splitting of surface-bound NH3 into surface-bound NH2 and one H adatom on Mo(110) with C6H5C2H5 preadsorbed at an areal density of 1.1 nm⁻², 1.75 nm² cell, PhEt: ethylbenzene
functional: r2SCAN+rVV10//rev-vdW-DF2
remark: the same calculation in rev-vdW-DF2 missed its lab check on clean surfaces' barriers; the clean surface's cell may differ in width
transition-state energy relative to that on the clean surface, both referenced to the gas phase: 0.11 eV

amorphous gallium-zinc oxide (2:1 Ga:Zn), Zn atom (bonded to 5 O; 2.98 Å from the defect) at an O vacancy holding one H (charge +1; as H on metal; the missing O was bonded to 3 Ga; nearest metals Ga at 1.8 Å, Ga at 2.0 Å, Ga at 2.3 Å, Zn at 3.2 Å and Ga at 3.3 Å)
functional: DFT (r2SCAN)
remark: such values missed their lab check; a learned potential made the glass
⁶⁷Zn quadrupole coupling C_Q (eQV_zz/h): -17.5 MHz
EFG asymmetry parameter η: 0.78

gas-phase reaction SbEtCl2 → SbCl2 + Et
functional: a collision-limit estimate on CCSD(T)//PBE0-D3(BJ)
remark: not checked against measurements
log10 of an upper bound on the high-pressure rate constant in s⁻¹ at 200 °C: -6.7
log10 of an upper bound on the high-pressure rate constant in s⁻¹ at 300 °C: -2.1
log10 of an upper bound on the high-pressure rate constant in s⁻¹ at 400 °C: 1.1

tetragonal barium titanium oxide (P4mm), W replacing Ti (W_Ti)
functional: hybrid DFT (HSE06)
remark: the perfect host is probably unstable at 0 K
zero-phonon line energy E_ZPL for capture of a hole by the defect with charge +1: 2.97 eV
lattice relaxation energy for hole capture by the +1 charge state: 0.91 eV
average phonon energy ⟨ħω⟩ for hole trapping at a defect of charge +1: 79 meV
lower bound on the Huang–Rhys factor S for hole capture in charge state +1: 11.5
classical nonradiative hole-trapping barrier (defect charge +1 before capture): 1.16 eV
emission peak energy for radiative hole capture in charge state +1: 2.05 eV

amorphous Si3N4 with 4.3×10¹⁴ cm⁻² NH2 and 4.3×10¹⁴ cm⁻² NH, MoCl5 adsorbed on a full inhibitor layer of benzotriazole (bound by benzotriazole + NH2* → C6H4N3* + NH3; 3.4 per nm²), less one molecule per cell,, supercell area of 1.16 nm²
functional: transition-state theory on r2SCAN+rVV10
remark: not checked against measurements; one patch of a glass that a learned potential made; the slab has a lower form; with estimated vibrations
Arrhenius activation energy for molecular desorption (400 °C): 1.20 eV
log10 of the attempt frequency for molecular desorption in s⁻¹ at 400 °C: 19.1
lg(k_des/s⁻¹), molecular desorption, T = 250 °C: 7.5
lg(k_des/s⁻¹), molecular desorption, T = 400 °C: 10.1
lg(k_des/s⁻¹), molecular desorption, T = 550 °C: 11.7

zinc(II) oxide, O interstitial (O_i), charge 0, atom: O with 1 O at 1.47 Å and 2 Zn at 1.94 Å, part of the defect
functional: HSE06 ΔSCF on r2SCAN geometries
remark: such values missed their lab check
change in oxygen 1s binding energy from its perfect-crystal value: 1.43 eV

monoclinic hafnium dioxide (P2_1/c), pair made of F replacing O and H at an interstitial site (F_O–H_i), charge 0, on the O site with 3 Hf at 2.04 to 2.14 Å, atom: Hf with 1 H at 2.00 Å, 6 O at 2.08 to 2.24 Å and 1 F at 2.19 Å, 2.0 Å from the defect
functional: HSE06 ΔSCF on r2SCAN geometries
remark: such values missed their lab check, which had only other elements; the frozen core may make Hf's shifts 10 to 20% too large
change in hafnium 4f binding energy from its perfect-crystal value: -0.01 eV

isolated neutral Al–Ag atom pair, for the lowest state found, signed by the polarity of the silver end
functional: scalar-relativistic r2SCAN
dipole moment at a separation of 0.2 Å: -0.29 D
dipole moment at a separation of 0.25 Å: -1.27 D
dipole moment at a separation of 0.3 Å: -2.13 D
dipole moment at a separation of 0.35 Å: -0.94 D
dipole moment at a separation of 0.4 Å: -0.07 D
dipole moment at a separation of 0.45 Å: 0.17 D

amorphous In-Ga-Zn oxide (In:Ga:Zn = 10:1:1), O atom (bonded to 4 In; 2.50 Å from the defect) at an O vacancy (charge +2; the missing O was bonded to 4 In; nearest metals In at 2.1 Å, In at 2.3 Å, In at 2.7 Å, In at 2.9 Å and In at 3.2 Å)
functional: DFT (r2SCAN)
remark: such values missed their lab check; a learned potential made the glass
¹⁷O quadrupolar coupling constant C_Q: -1.50 MHz
EFG asymmetry parameter η: 0.68

bare, unpassivated amorphous InGaZnO4, C atom (bonded to 3 H and O) of intact adsorbed MeOH, 0.86 nm⁻² coverage
functional: r2SCAN on r2SCAN+rVV10 geometries
remark: one small patch, and a learned potential made the glass
ground-state partial charge on C from Bader analysis: 0.47 e
Bader charge on core-ionised C, counting the hole's positive charge: -0.61 e
ΔN_Bader of the adsorbate (core-hole state minus ground state, overestimates charge transfer): 0.13

loss of one O atom from adsorbed CH3O to the Co(0001) surface, leaving CH3* and O*
functional: r2SCAN+rVV10//rev-vdW-DF2
remark: not checked against measurements
reaction energy for separately adsorbed reactants and products: -0.38 eV

In-Ga-Zn oxide (amorphous, 2:2:1 metal atomic ratio), O atom (bonded to 1 In, 2 Ga and 1 Zn at 1.87 to 2.23 Å), defect-free, melt-quenched sample 4
functional: LAK on r2SCAN geometries
remark: such values missed their lab check; a learned potential made the glass
¹⁷O quadrupolar coupling constant C_Q: 3.17 MHz

amorphous phase of SiO2, reaction Si-O + H2O → Si-OH + H-O of one molecule with one Si-O bond, one representative site, d(Si–O) = 1.62 Å, ∠Si–O–Si = 128°, attacked Si bound to 4 O, leaving O to 2 Si
functional: r2SCAN+rVV10
remark: not checked against measurements; a learned potential made the glass
relative energy ΔE of the reactant complex (free gas + empty glass = 0): -0.40 eV

Ru(0001) surface under thermal ALD of Ru with [RuCl2(CO)3]2 and O3 supplied in turn, doses: 10 Pa for 2 s then 100 Pa for 10 s, with 5 s purges
functional: a mean-field microkinetic model on RPBE//rev-vdW-DF2 (worse than guessing on published processes)
remark: this model missed its lab check; the model has no sink for the precursor's carbon, so any that stays limits growth; no growth of Ru, with solid RuO2 favoured; that may be false, as this functional puts deposition too far uphill
net Ru gain per ALD cycle at a substrate temperature of 100 °C: 0.00 atoms/nm²
net Ru gain per ALD cycle at a substrate temperature of 200 °C: 0.00 atoms/nm²
net Ru gain per ALD cycle at a substrate temperature of 300 °C: 0.00 atoms/nm²

amorphous indium-zinc oxide (1:2 In:Zn), O atom (bonded to 1 In and 3 Zn at 1.96 to 2.11 Å), defect-free, melt-quenched sample 1
functional: DFT (r2SCAN)
remark: such values missed their lab check; a learned potential made the glass
¹⁷O quadrupolar coupling constant C_Q: -1.76 MHz
EFG asymmetry parameter η: 0.66

reaction IrCl(CO)3(g) + 1/2 SiH(CH3)3(g) → Ir(s) + 1/2 SiCl(CH3)3(g) + 3 CO(g) + 1/2 HCl(g)
functional: rev-vdW-DF2
remark: this method missed its lab check, putting depositions too far uphill
reaction energy (electronic): 1.42 eV
Gibbs free energy of reaction at 200 °C and 1 bar partial pressure of each gas: -0.33 eV
Gibbs free energy of reaction at 300 °C and 1 bar partial pressure of each gas: -0.66 eV
Gibbs free energy of reaction at 400 °C and 1 bar partial pressure of each gas: -0.98 eV